Calculated properties

the reaction H2* → 2 H* on Ru(10-15) precovered with 1.8 dmbd per nm², 1.69 nm² cell, dmbd: 2,3-dimethylbutadiene; RPBE//rev-vdW-DF2 (remark: an adsorbed state may be short-lived; it may split as it lands; no saddle was found on the path); E_max(proposed path) − E(adsorbed reactant): 0.00 eV
trigonal lithium metaniobate, B_{Nb} center; DFT-HSE06 (remark: the carriers may be the host's own; a charge may not be stable; the host's gap is unsure); trap level E_t − E_v (+3/+4): 0.53 eV; trap depth E_c − E_t (+3/+4): 4.60 eV
HfO2 with an interfacial layer of SiO2 on Si0.75Ge0.25(001) strained to match silicon, Si atom (bonded to 3 Si at 2.30 to 2.33 Å; 2.6 Å from the defect's centre; 4.6 Å into the Si0.75Ge0.25 from the Si0.75Ge0.25/SiO2 interface at the channel's upper face) at C on Si's site with added H (charge -1; 3.0 Å into the Si0.75Ge0.25 from the Si0.75Ge0.25/SiO2 interface at the channel's upper face) in a stack; DFT-HSE06 (remark: one small model of the interface; the alloy is an ordered stand-in); silicon partial atomic charge (IAO scheme, ground state): -0.32 e
Rh(100) with adsorbed SiHCl; RPBE//rev-vdW-DF2 (remark: the same calculation in rev-vdW-DF2 missed its lab check); formation energy relative to SiH4(g), HCl(g) and H2(g): -1.93 eV
CH3 adsorbed on Si-terminated IrSi(011) (axes b < a < c) precovered with 19.1 Ir per nm², 1.57 nm² cell; rev-vdW-DF2 (remark: this method missed its lab check on clean surfaces; an adsorbed state may be short-lived); adsorption energy E_ads (negative = bound): -2.64 eV; adsorption energy difference from the bare surface (positive if weaker): 0.06 eV
RhSi (rhodium monosilicide) (Pnma), Be_{Rh} center, chemical potentials bounded by the elemental phases or spontaneous vacancy formation, competing compounds not considered; optB86b-vdW on r²SCAN geometries (remark: not checked against measurements); defect formation energy of dissolved Be, Rh-rich chemical potentials, bulk Be reference: 2.09 eV; defect formation energy of dissolved Be, Si-rich chemical potentials, bulk Be reference: 0.52 eV
amorphous In-Ga-Zn-O (In:Ga:Zn = 2:1:3), O atom (neighbours In at 2.13 Å (which has 5 O), In at 2.16 Å (5 O), In at 2.23 Å (6 O), In at 2.27 Å (6 O); 2.84 Å from the defect) at an O vacancy (charge 0; the missing O was bonded to 1 In, 1 Ga and 1 Zn; nearest metals Ga at 1.7 Å, Zn at 1.7 Å, In at 2.2 Å, In at 3.0 Å and Zn at 3.3 Å); DFT-r2SCAN (remark: not checked against measurements; a learned potential made the glass; with the core hole its sign may differ); initial-state O 1s core-level binding energy shift relative to the O average in the defect-free film: 0.28 eV; change in the atom's initial-state O 1s binding energy on introducing the defect: 0.26 eV
reaction Ni(CH2CHCH2)(Cp)* → Ni(CH2CHCH2)* + (Cp)* on Ni-terminated δ-Ni2Si(100) (axes b < a < c) precovered with 13.4 Si per nm², in-plane cell area 1.05 nm²; optB88-vdW//rev-vdW-DF2 (remark: the same calculation in rev-vdW-DF2 missed its lab check on clean surfaces' barriers; the surface itself rearranges; DFT didn't follow the whole path); energy barrier for the surface reaction from the adsorbed initial state: 0.51 eV
amorphous SrTiO3, reaction Ti-O + H2 → Ti-H + H-O of one molecule with one Ti-O bond, at one 1.98 Å bond picked for a low transition state, with the attacked Ti bonded to 5 O, and the leaving O to 3 Ti and 1 Sr at angles of 96°, 107° and 156° to the bond; PBE0-D3(BJ) on r²SCAN+rVV10 geometries (remark: a learned potential made the glass); calculated supercell bandgap at the Γ point prior to insertion of the molecule: 5.65 eV; calculated Γ-point band gap of the supercell in the pre-reaction complex: 5.64 eV
MoCl4 on Mo(321) with 10.8 preadsorbed O atoms per nm², in-plane cell area 1.11 nm²; optB88-vdW//rev-vdW-DF2 (remark: the same calculation in rev-vdW-DF2 missed its lab check on clean surfaces; the layer rearranges into a higher form than its reference, and a lower one may exist; it may split as it lands); adsorption energy E_ads (negative = bound): -3.62 eV
added hydrogen atom in amorphous Cu60Zr40, in one cell, at the highest saddle of the easiest endless path, with nearby atoms Cu 1.67, Zr 2.07, Zr 2.14, Zr 2.33 Å away; DFT-r2SCAN (remark: a learned potential made the glass); imaginary frequency of H with host atoms frozen, lowest of three modes: 353 cm-1; H local vibrational mode (LVM) frequency (middle of three, fixed host): 987 cm-1; ν_max of the three H modes (host fixed): 1319 cm-1
zinc-blende CdS (F-43m), K on Cd's site, with the pure elements as reservoirs; DFT-HSE06 (remark: not checked against measurements); energy of defect formation with the Fermi level at the gap centre: 1.04 eV; defect charge state q (E_F at midgap): -1 e; formation energy E_f of the defect with charge +2 for a Fermi level at the top of the valence band: 1.02 eV; formation energy E_f of the defect with charge +1 for a Fermi level at the top of the valence band: 1.11 eV; formation energy E_f of the defect with charge -1 for a Fermi level at the top of the valence band: 2.09 eV
Br2 + Zn(OH)(TeH)(H2O)2 reaction yielding TeHBr + ZnBr(OH)(H2O)2 in water, 1 mol dm⁻³ in pure water, undissociated forms, no explicit solvent; DLPNO-CCSD(T)/CBS//B3LYP-D4 plus ωB97M-V/SMD solvation (remark: checked against only a few measurements); reaction free energy at 25 °C: -166.0 kJ/mol
InGaZnO4 (indium gallium zinc oxide) (P2/m), O_{i}-W_{In} pair, with an ordered cation distribution, In sublattice site surrounded by 6 O at 2.19 Å on average, net spin moment 0 μB when the charge is +3 and 1 μB when it is +2, in a metastable geometry when it is +2; DFT-r2SCAN (remark: one charge is never the lowest (negative U); such barriers missed their lab check, and real ones can be far lower); classical electron capture barrier at charge +3 from the configuration coordinate diagram: 0.06 eV; classical activation energy for hole capture at charge +2, from the CC diagram: 0.11 eV
Ta2C (ditantalum carbide) (P-3m1), migration of the O interstitial, direction of highest diffusivity, in the (001) plane, exposed to O2 at 1 bar, treated as a dilute solid solution with no compound precipitation; r²SCAN + harmonic transition-state theory (remark: not checked against measurements; one saddle of the network is mostly a move of host atoms, with an assumed prefactor; beyond the dilute limit, so only a formal value); log10 permeability in atoms/(m·s) at 100 °C: 23.3; log10 permeability in atoms/(m·s) at 400 °C: 20.7; log10 permeability in atoms/(m·s) at 800 °C: 19.6
MgO (magnesium monoxide), V_{O}-Sc_{Mg} pair, charge 0, spin 1/2, about C2v symmetry, nucleus: O with 6 Mg at 2.07 to 2.11 Å, 4.61 Å from the atom with the most spin, mean of 2 alike; r²SCAN on HSE06 geometries (remark: in a test radical the isotropic part was over 25% off the all-electron value); isotropic hyperfine parameter a for ¹⁷O: 5.50 MHz; ¹⁷O anisotropic hfi parameter (A∥ − a)/2: 0.34 MHz
AlN (aluminium nitride), Y_{Al}-Hf_{Al} pair, charge -1, spin 1, about Cs symmetry, nucleus: Al with 4 N at 1.88 to 1.90 Å, 5.44 Å from the atom with the most spin, mean of 2 alike; PBEsol on HSE06 geometries; e²qQ/h of ²⁷Al: 1.85 MHz; Voronoi atomic spin population ρ: 0.005 electrons
amorphous Ga-Zn mixed oxide with a molar Ga-to-Zn ratio of 1:1, O atom (bonded to 1 Ga and 2 Zn; 2.72 Å from the defect) at interstitial H (charge -1; as H on metal; nearest metals Zn at 1.7 Å, Zn at 1.7 Å, Ga at 3.1 Å, Ga at 3.2 Å and Ga at 3.4 Å); DFT-r2SCAN (remark: such values missed their lab check; a learned potential made the glass; usually not the lowest form at this charge); ¹⁷O quadrupolar coupling constant C_Q: 4.55 MHz; quadrupolar asymmetry parameter η_Q: 0.48
α-cristobalite SiO2(101) with 4.9 single silanols per nm², loss peak (mostly the O-H stretch of hydrogen-bonded OH bonded to Si) in the infrared difference spectrum (after less before, reacting groups only, field normal to the surface, 20 cm-1 line width) of the step O-Ru(C5H5)* + H2O + H2O → O-Ru(OH)* + CpH + H2O (earlier: RuCp2 binds at O-H and loses Cp as CpH), 1.6 nm² cell; r²SCAN+rVV10 (remark: such values missed their lab check in r2SCAN+rVV10; the product may have lower forms); harmonic frequency ω: 3530 cm-1
amorphous In-Ga-Zn-O (In:Ga:Zn = 1:1:4), Zn atom (bonded to 4 O; 3.48 Å from the defect) at an O vacancy (charge 0; the missing O was bonded to 1 In and 2 Zn; nearest metals Zn at 1.6 Å, Zn at 1.7 Å, In at 1.8 Å, Zn at 2.8 Å and In at 3.0 Å); DFT-r2SCAN (remark: such values missed their lab check; a learned potential made the glass); ⁶⁷Zn quadrupole coupling C_Q (eQV_zz/h): 14.9 MHz; quadrupolar asymmetry parameter η_Q: 0.50
amorphous Ga-Zn oxide (Ga:Zn = 5:1), Ga atom (bonded to 5 O; 3.70 Å from the defect) at interstitial H (charge +1; as a hydroxyl; nearest metals Ga at 2.4 Å, Ga at 2.5 Å, Ga at 2.7 Å, Ga at 3.1 Å and Ga at 3.4 Å); HSE06 on r²SCAN geometries (remark: such values missed their lab check; a learned potential made the glass; includes a lasting rearrangement of the glass); ⁷¹Ga QCC (C_Q): -10.9 MHz
Fe (elemental iron) (Im-3m), migration of the B interstitial, ferromagnetic, B2H6 and H2 partial pressures of 1 bar each, assuming a dilute solution and no compound formation; r²SCAN + harmonic transition-state theory on rescaled RPBE geometries and vibrations (remark: the same calculation in RPBE missed its lab check on diffusivities; this functional tends to overestimate metals' moments; beyond the dilute limit, so only a formal value); log10 permeability in atoms/(m·s) at 400 °C: 17.6; log10 permeability in atoms/(m·s) at 800 °C: 21.5
a-Zr2Al2O7, reaction Al-O + H2 → Al-H + H-O of one molecule with one Al-O bond, one typical scissile bond of 2.08 Å, first coordination shell of the attacked Al: 5 O, of the leaving O: 2 Al, 2 Zr at 91°, 94° and 109° from the bond; r²SCAN on r²SCAN+rVV10 geometries (remark: barely checked against measurements; a learned potential made the glass; other bonds change too; probably about 0.2 eV too low, to judge by coupled cluster on molecules; the search is unsure in glasses with a metal; a higher saddle may lie on the way); saddle-point energy (isolated molecule + pristine glass taken as zero): 2.08 eV; E_TS − E(lowest state of the molecule beside the bond): 0.99 eV
PF3 adsorbate on NiAl(100), Al-terminated; detailed balance with unit sticking on optB88-vdW//rev-vdW-DF2 (remark: the same calculation in rev-vdW-DF2 missed its lab check on binding energies); log10 of the desorption rate constant in s⁻¹ at 200 °C: -9.0; log10 of the desorption rate constant in s⁻¹ at 300 °C: -4.6; log10 of the desorption rate constant in s⁻¹ at 400 °C: -1.6
bare Cu(111), C atom (bonded to H, 2 C and La; one of 15 alike) of intact adsorbed LaCp3, coverage 1.14 per nm²; PBEsol ΔSCF on r²SCAN+rVV10 geometries (remark: its lab check passed, but had no case like this; at best metastable, as a reacted form is lower); C 1s core-level binding energy relative to E_F (calibrated against one experimental peak): 283.52 eV
amorphous In-Ga-Zn-O (In:Ga:Zn = 2:3:1), O atom (bonded to 4 In; 3.43 Å from the defect) at interstitial H (charge -1; as a hydroxyl; nearest metals In at 2.6 Å, In at 2.7 Å, In at 2.7 Å, In at 2.8 Å and In at 2.9 Å); DFT-r2SCAN (remark: such values missed their lab check; a learned potential made the glass; it may ionize in a larger cell; metals trap two of the electrons, and in HSE06 such forms are almost never as stable as charge +1; includes a lasting rearrangement of the glass); ¹⁷O quadrupolar coupling constant C_Q: -1.69 MHz; quadrupolar asymmetry parameter η_Q: 0.27
cubic diamond (carbon), Zn_{C} center, charge 0, spin 1, about C2v symmetry, nucleus: C with 4 C at 1.53 to 1.55 Å, 4.53 Å from the atom with the most spin, mean of 4 alike; DFT-HSE06; principal ¹³C hyperfine coupling constant of smallest magnitude: 4.28 MHz; principal ¹³C hyperfine coupling constant of intermediate magnitude: 4.33 MHz; principal ¹³C hyperfine coupling constant of largest magnitude: 7.76 MHz; core contribution to A_iso(¹³C): -1.02 MHz
amorphous In-Ga mixed oxide with a molar In-to-Ga ratio of 3:1, O atom (bonded to 3 In and 1 Ga at 1.89 to 2.28 Å), quenched, defect-free, sample ID 5; HSE06 on r²SCAN geometries (remark: such values missed their lab check; a learned potential made the glass); ¹⁷O quadrupolar coupling constant C_Q: 1.76 MHz
gaseous WOF4(AsH3), name: (arsine)tetrafluorooxotungsten; G0W0@ωB97X-D3(BJ)//ωB97X-D3(BJ) (remark: not checked against measurements); ionisation energy of occupied level 7, counted from the highest, degenerate levels grouped: 15.7 eV; ionisation energy of occupied level 8, counted from the highest, degenerate levels grouped: 16.3 eV; ionisation energy of occupied level 9, counted from the highest, degenerate levels grouped: 17.0 eV; ionisation energy of occupied level 10, counted from the highest, degenerate levels grouped: 17.4 eV; ionisation energy of occupied level 11, counted from the highest, degenerate levels grouped: 17.7 eV; ionisation energy of occupied level 12, counted from the highest, degenerate levels grouped: 18.1 eV
F-covered monoclinic HfO2(-111), 18.3 F atoms/nm², reaction Hf* + 4 F* + 2 SiH4(g) → Hf vacancy + HfH2F2(g) + 2 SiH3F(g) at a top Hf atom (originally bonded to 6 F; already out on the surface, 6.3 Å from its lattice site), rebuilt surface, 1.31 nm² simulation cell; r²SCAN+rVV10 (remark: this method missed its lab check on which materials etch; the surface has many rebuilt forms, and lower ones may exist; the surface is metastable, as it has a lower form); ΔE_overall per atom removed: 4.79 eV
aqueous conversion of [ReO3(H2PO4)(H2O)2] (distorted octahedral, singlet, ligand bound by 1 phosphoryl O, protonated at phosphoryl O ×2) to [ReO3(H2PO4)(H2O)] (trigonal bipyramidal, singlet, ligand bound by 1 phosphoryl O, protonated at phosphoryl O ×2), balanced by liquid water; ligand, in any protonation state: phosphate; r²SCAN-D4/SMD//B3LYP-D4 with no outer waters (remark: not checked against measurements); ΔG° at 25 °C: 15.3 kJ/mol
the reaction CoCp(CO)2* → Co(cyclo[CCHCHCHCH])(CO)2* + H* on Si-terminated CoSi2(111) precovered with 2.0 (Cp) per nm², 1.49 nm² cell; harmonic transition-state theory on RPBE//rev-vdW-DF2 (remark: the layer rearranges into a higher form than its reference, and a lower one may exist; the search may have missed a lower arrangement of the layer; may be too fast, as any rise to the separated fragments isn't counted); log10 of the reactive sticking coefficient at 300 °C, neglecting site blocking by the layer: -19.0